Calculated properties

Q: What does r²SCAN give for substitutional Ge on an Si site near the amorphous SiO2/amorphous InGaZnO4 interface (5.7 Å into the amorphous SiO2 from interface 2, at a site bonded to 4 O, Fermi level at the VBM of amorphous InGaZnO4, against Ge and Si) (remark: one site in one model; not checked against measurements)?
A: The formation energy (charge 0) is 3.93 eV.

Q: What does LC-ωPBE-D3(BJ)/SMD//B3LYP-D4 give for the aqueous cleavage of the Si-F bond of Si(SiH3)3-F (a cluster model of silicon after a halogen's etch) by HO2⁻ (keeping its O-O bond) (3 further explicit waters, etchant at 1 mol/L, associative path) (remark: this method missed its lab check; another of the molecules may react from a side branch more easily)?
A: The Gibbs energy barrier at 25 °C (largest rise from the reactants or any minimum reached first) is 38.5 kJ/mol and the log10 of the Eyring rate per bond in s⁻¹ (25 °C, 1 mol/L of etchant) is 6.1.

Q: What does LDA give for polar o-ZrO2 with 6.25% of the cations replaced by Sn (polar-phase (111) in-plane lattice, ε_∥ = -2%, this phase in its lowest-energy epitaxial orientation, single quasirandom Zr30Sn2O64 supercell) (remark: not checked against measurements)?
A: The shortest edge of the pseudocubic cell is 4.982 Å, the middle edge of the pseudocubic cell is 4.992 Å and the longest edge of the pseudocubic cell is 5.172 Å.

Task: estimate the result of a mean-field microkinetic model on optB88-vdW//rev-vdW-DF2 (worse than guessing on published processes) for thermal ALD of CuAl on Al/Cu-terminated η2-CuAl(001) (axes b < c < a) from Cu(P(CH3)3)Cp, then Al(C2H5)3 (doses: 10 Pa for 2 s then 100 Pa for 10 s, with 5 s purges) (remark: this model missed its lab check; the precursor already loosens a ligand as it lands; the model has no sink for the precursor's carbon, so any that stays limits growth; growth, with solid C favoured; the amount may depend on the film's assumed reach; the co-reactant alone keeps depositing its own metal; the cycles swing, perhaps falsely, and their mean is taken).
Answer: net Al growth per cycle (400 °C) 4.1 atoms/nm² and net Cu growth per cycle (400 °C) 4.8 atoms/nm²

Q: What does r²SCAN molecular dynamics give for one impact of a neutral 35 eV Ar atom on clean Ru(0001) (normal incidence, impact line 0.77 Å from a top Ru atom and 1.30 Å from another Ru atom 2.0 Å below the top, slab at 0 K) (remark: one trajectory, not a mean)?
A: The kinetic energy of the reflected Ar is 14.79 eV, the share of its energy that the reflected Ar keeps is 42.3 %, the exit angle of the reflected Ar (from the normal) is 35 degrees and the scattering angle of the reflected Ar (from its incident direction) is 145 degrees.

Q: What does r²SCAN+rVV10 give for the reaction Zr(NMe2)3* + F* + HNMe2(g) → Zr(NMe2)4* + HF(g) at a top Zr atom (originally bonded to 6 F; already out on the surface, 6.4 Å from its lattice site) on fluorinated monoclinic ZrO2(-111), with 18.0 F per nm² (in a rebuilt form of the surface, 1.33 nm² cell) (remark: not checked against measurements; includes a rearrangement of the surface; the surface has many rebuilt forms, and lower ones may exist; the surface is metastable, as it has a lower form)?
A: The reaction energy of the ligand's uptake is 0.77 eV.

Task: estimate the HSE06 on r²SCAN geometries result for an In atom (neighbours O at 2.14, 2.14, 2.15, 2.21 and 2.29 Å; nearest metal Ga at 3.20 Å; 3.0 Å from the defect) at an O vacancy holding one H (charge 0; as H on metal; the missing O was bonded to 1 In and 2 Ga; nearest metals Ga at 1.7 Å, In at 2.1 Å, Ga at 2.4 Å, In at 3.0 Å and Ga at 3.6 Å) in amorphous ternary oxide containing indium and gallium in a mole ratio of 1 to 2 (remark: not checked against measurements; a learned potential made the glass; it may ionize in a larger cell; this method's Ga and In couplings were 30 to 70% too small in two measured radicals; the isotropic part lacks core polarization; this form is never the stable one in HSE06).
Answer: isotropic ¹¹⁵In hyperfine coupling 692 MHz, principal ¹¹⁵In hyperfine value (smallest in size) 671 MHz, principal ¹¹⁵In hyperfine value (middle in size) 673 MHz and principal ¹¹⁵In hyperfine value (largest in size) 730 MHz

Task: estimate the transition-state theory on r²SCAN+rVV10 result for the reaction Se-Se + H2O → Se-OH + H-Se of one molecule with one Se-Se bond in amorphous As2Se3 (at one 2.31 Å bond picked as typical, with the attacked Se bonded to 1 Se and 1 As, and the leaving Se to 1 Se and 1 As at an angle of 103° to the bond) (remark: not checked against measurements; a learned potential made the glass; other bonds change too; no tunnelling or back reaction).
Answer: log10 of the prefactor in s⁻¹ (including the zero-point term, 25 °C) 14.9, log10 of the rate constant in s⁻¹ (once the molecule is beside the bond, 400 °C) -0.7, log10 of the rate per bond in s⁻¹ (in equilibrium with the gas at 1 bar, 400 °C) -4.6, log10 of the prefactor in s⁻¹ (including the zero-point term, 400 °C) 13.6, log10 of the rate constant in s⁻¹ (once the molecule is beside the bond, 900 °C) 5.0 and log10 of the rate per bond in s⁻¹ (in equilibrium with the gas at 1 bar, 900 °C) -0.2